Calculated properties

* TiCo in Pm-3m: rev-vdW-DF2 net magnetic moment 0.33 μB per atom
* Ca2Co2Cu in Immm, UUD spin structure: AM05 net magnetic moment 0.12 μB per atom
* L12 CrPt3 in Pm-3m: DFT-r2SCAN net magnetic moment 0.75 μB per atom [measured: saturation moment per atom = 0.545 μB (Cu3Au type, 0 K, ordered state)]
* MnCo3Al2Ga2 in P4/mmm, P4/mmm order with 17% unlike pairs: TM net magnetic moment 0.29 μB per atom
* Fe2Pd3Pt2Ni in Amm2, -4.5% uniaxial strain along [010]: PBEsol+SOC net magnetic moment 0.93 μB per atom
* Sn2VMo2Te10 in P-3m1: DFT (LDA) net magnetic moment 0.08 μB per atom
* Pd3CoPtNi5 in Pm, constrained to the Fe3CoPtNi5 lattice: DFT-PBEsol net magnetic moment 0.61 μB per atom
* Ir7Ni in Fm-3m, +1.5% [110] uniaxial strain: DFT-PBEsol net magnetic moment 0.25 μB per atom
* BaMn2Pb2 in I4/mmm, constrained to the BaMn2Sn2 lattice: HSEsol net magnetic moment 0.00 μB per atom
* Sc3Mn2IrSnGe2 in Amm2, +3% uniaxial strain along [010]: DFT-r2SCAN net magnetic moment 0.78 μB per atom
* FeCoPd6 in P4/mmm, -2.25% biaxial strain in the (001) plane, other dimensions held: DFT-r2SCAN net magnetic moment 0.95 μB per atom
* Cu13Co2 in C2/m: SOGGA11 net magnetic moment 0.14 μB per atom
* MnCN2 in R-3m: vdW-DF-C09 net magnetic moment 0.00 μB per atom
* Cu2CoI4 in Fmm2: DFT-HSE06 net magnetic moment 0.00 μB per atom
* CeLi2In in Fm-3m: AM05 net magnetic moment 0.23 μB per atom
* CoCu3 in Cmcm, AFM ↑↑↓↓: DFT-PBEsol net magnetic moment 0.00 μB per atom